Simulation summary

CdS$_2$SeTeZn$_3$ (Cm) by PBEsol (remark: doubtful) → harmonic mean of the directional hole effective masses 0.256 m_e
HfN$_4$TaZr$_2$ (P3m1) by r2SCAN → density of states within about 0.2 eV of the Fermi energy 0.343 states/eV per atom
ordered BeS$_{0.5}$Se$_{0.5}$ (I$\bar{4}$2d) by r2SCAN → harmonic mean of the directional hole effective masses 0.570 m_e
SrCo2O3 (Cmmm) by CHGNet 0.3.0 (machine-learned potential) (remark: doubtful: it relaxed to a cell whose proportions differ from the given one's by over 8%) → V/N 13.8 A^3/atom
Ca2AlBiO6 (I4/m), on the lattice of Sr2AlBiO6 by r²SCAN0 → calculated band gap 3.60 eV
SiYZn (I4$_1$md) by HISS → lowest ω$_{opt}$(Γ) (< 0 if imaginary) 104.7 cm⁻¹
LuMn2Si2 (I4/mmm) by LDA → density of states within about 0.2 eV of the Fermi energy 0.539 states/eV per atom, spin polarisation near the Fermi level 13.71 %, highest spin moment of any atom 1.596 Bohr magnetons
HfFeCoGa (F-43m) by PET-OMat-S (machine-learned potential) → lowest ω$_{opt}$(Γ) (< 0 if imaginary) 184.7 cm⁻¹
Ca$_2$NiRhZn (Imm2) by PET-OMat-S (machine-learned potential) → lowest ω$_{opt}$(Γ) (< 0 if imaginary) 98.84 cm⁻¹
Mg$_6$S$_5$Se (P$\bar{3}$m1) by PBEsol → calculated band gap 1.94 eV
RbInSe (Cmcm), +1% uniaxial strain along [010] by MACE-MPA-0 (machine-learned potential) → lowest ω$_{opt}$(Γ) (< 0 if imaginary) 37.98 cm⁻¹
HfN$_2$Sc (P4/mmm) by HSE06 → calculated band gap 0.00 eV